Calculated properties

formula & case & theory & remark & average E_ads at 12.1 adsorbates/nm², negative for exothermic adsorption [eV] \\
\hline
CO* on Ni/Si-terminated NiSi(111) & surface cell area 1.16 nm² & rev-vdW-DF2 & not checked against measurements; the surface itself rearranges; at best metastable in rev-vdW-DF2; a forced packing, past saturation & -0.57 \\